{"formula": "initially bare m-ZrO2(-111) after substitution of 1.5 O/nm² by 2 Br per O removed", "case": "reaction O(surface) + 2 HBr(g) → 2 Br(surface) + H2O(g), surface unit cell of 1.33 nm²", "xc": "rev-vdW-DF2//r2SCAN+rVV10", "remark": "not checked against measurements", "cumulative average reaction energy up to this coverage, starting from zero [eV]": -2.06, "average ΔE of reaction over the coverage range from 0.8 per nm² to the present coverage [eV]": -1.94}